Computed values

[ωB97X-D3(BJ)] the transition state of the gas-phase oxidative addition RhCl(PF3)2 + N2H4 → Rh(NH2)2Cl(PF3)2, triplet path (remark: a structure keeps a stray imaginary mode): imaginary-mode wavenumber (magnitude) = 2253 cm-1, Hirshfeld partial charge summed over the first reactant's atoms = -0.12 e, total spin population on the atoms of the first reactant = 1.38
[r2SCAN+rVV10//rev-vdW-DF2] adsorbed AlCl₂ on Ni(111) (remark: the same calculation in rev-vdW-DF2 missed its lab check; some starts fell apart, so it may be short-lived): formation energy E_f with respect to solid aluminum and gaseous HCl and H₂ = -3.91 eV